Formula	Space group	System	Functional	Result	observed
Na6Fe2O5	Cm	-	r2SCAN	mass density 2.864 g/cm^3; average nearest-neighbor distance 2.068 angstrom; unit-cell parameter a 6.004 angstrom; b lattice parameter 10.48 angstrom; cell length c 6.123 angstrom; β angle of the conventional unit cell 97.39 °	-
Ba2SOCl2	C2	-	HSE06+D3	mass density 3.850 g/cm^3; average nearest-neighbor distance 2.457 angstrom; unit-cell parameter a 8.137 angstrom; cell length c 8.078 angstrom; β angle of the conventional unit cell 90.62 °	-
ZnMgSe2	Cm	Pm order	HSE06	mass density 4.160 g/cm^3; average nearest-neighbor distance 2.496 angstrom	-
NiSeO	P2<sub>1</sub>3, no. 198	-	r2SCAN	mass density 6.638 g/cm^3; average nearest-neighbor distance 1.962 angstrom; unit-cell parameter a 5.357 angstrom; mean distance d<sub>avg</sub> of the 4 nearest atoms from the O site 2.123 angstrom	-
Li<sub>3</sub>PO<sub>4</sub>	P-43m, no. 215	-	r2SCAN	mass density 2.539 g/cm^3; average nearest-neighbor distance 1.696 angstrom; unit-cell parameter a 4.231 angstrom; mean distance d<sub>avg</sub> of the 4 nearest atoms from the Li site 1.946 angstrom	Li3PO4 (orthorhombic): density = 2.46 g/cm³ (298 K)
TaPd<sub>12</sub>	Im-3, no. 204	-	PBEsol	mass density 12.21 g/cm^3; average nearest-neighbor distance 2.648 angstrom; unit-cell parameter a 7.348 angstrom; mean distance d<sub>avg</sub> of the 12 nearest atoms from the Ta site 2.648 angstrom	-
ordered Al<sub>0.5</sub>In<sub>0.5</sub>	Fdd2, no. 43	-	PBEsol	mass density 5.520 g/cm^3; average nearest-neighbor distance 2.882 angstrom; unit-cell parameter a 10.49 angstrom; b lattice parameter 10.60 angstrom; cell length c 6.136 angstrom	-
Fe<sub>13</sub>Ge<sub>3</sub>	Pm-3m, no. 221	+0.75% [110] uniaxial strain	r2SCAN	mass density 8.152 g/cm^3; average nearest-neighbor distance 2.478 angstrom; shortest Fe–X distance (X in the first shell) 2.456 angstrom; distance from Fe to its farthest first-shell neighbor 2.543 angstrom; strain averaged over the two transverse directions -0.379 %	-